a free-standing (011) film of 5 cation layers cut from polar orthorhombic (Pmn21) HfO2, indexed on a 3.4 × 5.1 × 3.8 Å cell, with 2 × (O replaced by NH) on each face per 43 Å² cell by r²SCAN+rVV10 (remark: not checked against measurements; it may have no barrier to the lower form; only metastable) => average bond length of 3-fold coordinated O at the negative polar surface 2.13 angstrom, average net Bader charge of O with 3 cation neighbors at the P− surface -1.32 e, average bond length of 4-fold coordinated O at the negative polar surface 2.16 angstrom, average net Bader charge of O with 4 cation neighbors at the P− surface -1.33 e
(0001) slab in vacuum with 6 cation layers cleaved from bulk wurtzite GaN (space group P6_3mc), 2×2 in-plane supercell, A = 35 Å², 3 OH⁻ added to the positive termination and an equal number of H⁺ to the negative one by r²SCAN+rVV10 (remark: not checked against measurements) => ⟨M–O⟩ bond length of 3-coordinated O at the positive polar (P⁺) termination 1.99 angstrom, mean QTAIM charge of O with 3 nearest-neighbour cations at the polarisation's positive face -1.30 e, ⟨M–O⟩ bond length of 4-coordinated O at the positive polar (P⁺) termination 2.06 angstrom, mean QTAIM charge of O with 4 nearest-neighbour cations at the polarisation's positive face -1.32 e
free-standing 12-cation-layer (11-20) slab of hexagonal P-3m1 La2O3, pristine surface, indexed using lattice parameters 3.9, 3.9 and 6.1 Å by r²SCAN+rVV10 (remark: not checked against measurements) => average metal–oxygen bond distance for surface O bonded to 3 cations 2.36 angstrom, Bader partial charge averaged over surface oxygen atoms bridging 3 cations -1.37 e, average metal–oxygen bond distance for surface O bonded to 4 cations 2.50 angstrom, Bader partial charge averaged over surface oxygen atoms bridging 4 cations -1.40 e
a free-standing (011) film of 8 cation layers cut from antipolar orthorhombic (Pbca) Hf0.5Zr0.5O2, indexed on a 10.0 × 5.2 × 5.1 Å cell, Hf and Zr in alternate planes, with 3 H2O taken up on each face per 73 Å² cell by r²SCAN+rVV10 (remark: not checked against measurements; sensitive to the arrangement of H) => mean bond length of oxygen with 3 cation neighbours on the face of lower vacuum level E_vac 2.12 angstrom, average QTAIM atomic charge of O coordinated to 3 cations at the surface with the lower vacuum level -1.32 e, average bond length of 1-fold cation-coordinated OH at the termination with the lower vacuum level 1.99 angstrom, mean Bader charge on OH coordinated to 1 cation on the lower-vacuum-level side -0.67 e, mean length of the bonds from μ_2-OH to cations on the lower-vacuum-level face 2.16 angstrom, average Bader charge q(OH) at sites with 2 nearest-neighbour cations on the face of lower vacuum level -0.69 e